DFT results

PBEsol on HSE06 geometries gives a S–vacancy defect pair (S_O–V_O) in baddeleyite-type HfO2 (net charge -1, electron spin 1/2, host O sites with 3 bonds to Hf averaging 2.08 Å and 3 averaging 2.08 Å, symmetry close to C1) (remark: this charge is never the stable one) a spin population summed over all Hf atoms of 0.66 electrons, a spin population summed over all O atoms of 0.30 electrons and a spin population summed over all S atoms of 0.04 electrons.